DFT results

| Formula | Space group | System | Functional | ΔQ (-1/-2) [amu^½ Å] | Largest single-atom relaxation between charge states -1 and -2 [Å] |
|---|---|---|---|---|---|
| monoclinic HfO2 | P21/c | Nb on Hf's site next to a vacancy of O, on the O site with 4 Hf neighbours at a mean 2.20 Å, net spin 2 μB at charge -1 and 1 μB at charge -2 | DFT (r2SCAN) | 2.28 | 0.15 |